Task: estimate the r2SCAN+rVV10 result for an isolated slab with 6 metal-atom layers built from bulk P42/nmc ZrO2 in the (101) orientation (indexed on a 3.6 × 3.6 × 5.2 Å cell, bare, doped with 2 Y for Zr and 1 O vacancy per 45 Å² cell, dopants in the middle layers) (remark: not checked against measurements; the doped film is only metastable).
Answer: dopant solution energy (bixbyite Y2O3 consumed, monoclinic ZrO2 formed) -0.106 eV per Y and magnitude of the dopant-induced change in the vacuum potential step across the slab 0.05 eV

Q: What does PBEsol on r2SCAN+rVV10 geometries give for a vacuum-separated HfO2 (-111) slab containing 6 cation layers and constructed from the monoclinic structure (space group P21/c) (bare, doped with 1 Y for Hf and 1 interstitial H per 44 Å² cell, dopants in the outermost cation layer) (remark: not checked against measurements)?
A: The solution energy (taking up bixbyite Y2O3 and H2O and giving off monoclinic HfO2) is -1.605 eV per Y and the vacuum-level offset of the doped film minus that of the undoped film (dopant-side face relative to the opposite face) is -0.97 eV.